Simulation summary

At the r2SCAN level, BiPdSbO6 (space group P-31c) (for T = 600 K) shows a phonon thermal conductivity in the a direction inside one 100 nm grain of 3.3 W m⁻¹ K⁻¹, a b-axis lattice thermal conductivity of a single 100 nm grain of 3.3 W m⁻¹ K⁻¹ and a c-axis lattice thermal conductivity of a single 100 nm grain of 2.4 W m⁻¹ K⁻¹. According to r2SCAN, Ca2Hf3O8 (space group C2/m) (for T = 300 K) has a phonon thermal conductivity in the a direction inside one 100 nm grain of 3.1 W m⁻¹ K⁻¹, a b-axis lattice thermal conductivity of a single 100 nm grain of 4.4 W m⁻¹ K⁻¹ and a c-axis lattice thermal conductivity of a single 100 nm grain of 5.4 W m⁻¹ K⁻¹. According to r2SCAN+rVV10, ZnSnSbAs (space group I212121) (for T = 300 K) has a phonon thermal conductivity in the a direction inside one 100 nm grain of 5.2 W m⁻¹ K⁻¹, a b-axis lattice thermal conductivity of a single 100 nm grain of 5.0 W m⁻¹ K⁻¹ and a c-axis lattice thermal conductivity of a single 100 nm grain of 4.3 W m⁻¹ K⁻¹. At the r2SCAN+U+rVV10 level, Co3MnO8 (space group R-3m) (for T = 300 K) shows a phonon thermal conductivity in the a direction inside one 100 nm grain of 74 W m⁻¹ K⁻¹, a b-axis lattice thermal conductivity of a single 100 nm grain of 74 W m⁻¹ K⁻¹ and a c-axis lattice thermal conductivity of a single 100 nm grain of 2.2 W m⁻¹ K⁻¹. At the r2SCAN level, RbGa3 (space group I-4m2) (for T = 300 K) shows a phonon thermal conductivity in the a direction inside one 100 nm grain of 1.1 W m⁻¹ K⁻¹, a b-axis lattice thermal conductivity of a single 100 nm grain of 1.1 W m⁻¹ K⁻¹ and a c-axis lattice thermal conductivity of a single 100 nm grain of 1.2 W m⁻¹ K⁻¹. At the r2SCAN+rVV10 level, Tl2MnSnTe4 (space group I-42m) (for T = 300 K) shows a phonon thermal conductivity in the a direction inside one 100 nm grain of 0.23 W m⁻¹ K⁻¹, a b-axis lattice thermal conductivity of a single 100 nm grain of 0.23 W m⁻¹ K⁻¹ and a c-axis lattice thermal conductivity of a single 100 nm grain of 0.59 W m⁻¹ K⁻¹. At the r2SCAN+rVV10 level, CdInAsS (space group R3m) (for T = 600 K) shows a phonon thermal conductivity in the a direction inside one 100 nm grain of 3.0 W m⁻¹ K⁻¹, a b-axis lattice thermal conductivity of a single 100 nm grain of 3.0 W m⁻¹ K⁻¹ and a c-axis lattice thermal conductivity of a single 100 nm grain of 2.6 W m⁻¹ K⁻¹. At the r2SCAN+rVV10 level, SrBi2Te4 (space group R-3m) (for T = 300 K) shows a phonon thermal conductivity in the a direction inside one 100 nm grain of 1.7 W m⁻¹ K⁻¹, a b-axis lattice thermal conductivity of a single 100 nm grain of 1.7 W m⁻¹ K⁻¹ and a c-axis lattice thermal conductivity of a single 100 nm grain of 0.52 W m⁻¹ K⁻¹. According to r2SCAN, CuAu2PS4 (space group P1) (for T = 300 K) has a phonon thermal conductivity in the a direction inside one 100 nm grain of 0.46 W m⁻¹ K⁻¹, a b-axis lattice thermal conductivity of a single 100 nm grain of 0.56 W m⁻¹ K⁻¹ and a c-axis lattice thermal conductivity of a single 100 nm grain of 0.46 W m⁻¹ K⁻¹. According to r2SCAN, Ho3GaO6 (space group Cmc21) (for T = 300 K) has a phonon thermal conductivity in the a direction inside one 100 nm grain of 3.3 W m⁻¹ K⁻¹, a b-axis lattice thermal conductivity of a single 100 nm grain of 3.0 W m⁻¹ K⁻¹ and a c-axis lattice thermal conductivity of a single 100 nm grain of 4.4 W m⁻¹ K⁻¹. At the r2SCAN+U level, MnTi2O5 (space group C2/c) (at 300 K) shows a phonon thermal conductivity in the a direction inside one 100 nm grain of 4.0 W m⁻¹ K⁻¹, a b-axis lattice thermal conductivity of a single 100 nm grain of 3.8 W m⁻¹ K⁻¹ and a c-axis lattice thermal conductivity of a single 100 nm grain of 4.8 W m⁻¹ K⁻¹. At the r2SCAN level, Zn3GaAlSe6 (space group R3) (at 300 K) shows a phonon thermal conductivity in the a direction inside one 100 nm grain of 2.6 W m⁻¹ K⁻¹, a b-axis lattice thermal conductivity of a single 100 nm grain of 2.6 W m⁻¹ K⁻¹ and a c-axis lattice thermal conductivity of a single 100 nm grain of 3.0 W m⁻¹ K⁻¹.